First-principles data

Calculations on [Pd(C₂H₄NO₂)(OH)(H₂O)](aq) (square planar, singlet, ligand bound by 1 amine N and 1 carboxyl O; ligand, in any protonation state: glycinate) with B3LYP-D4/C-PCM with 12 explicit outer waters yield a ⟨r(Pd–N_amine)⟩ of 2.017 angstrom, an average Pd–O(carboxyl) bond length of 2.039 angstrom, an average Pd–OH bond length of 2.001 angstrom, an average palladium–water bond length of 2.105 angstrom, a number of hydrogen bonds donated to outer-sphere water molecules of 5 and a number of H-bonds accepted from outer-shell waters of 5.